Calculated properties

Compound	Space group	System	Method	Result
Zr8ZnN4	P-1	-	MS-B86bl	electronic density of states near the Fermi level (within about 0.4 eV) 0.571 states/eV per atom
rhombohedral GaMn	R-3m	silicon substituting for gallium (site 1 of 3), 1 in 13	hybrid DFT (HSE06)	electronic density of states near the Fermi level (within about 0.4 eV) 0.386 states/eV per atom; spin polarization near EF -57.62 %; largest single-site spin moment (m_max) 3.641 Bohr magnetons